Computed values

| Compound | Space group | Theory | Bulk elastic modulus [GPa] |
|---|---|---|---|
| Ba3 Bi1 O6 | P2_1/c | r²SCAN | 82 |